DFT results

Compound; Symmetry; Theory; Bulk modulus B [GPa]
ordered SnSi1.5Ge0.5C2; R3m; PET-OMAD-S (machine-learned potential); 135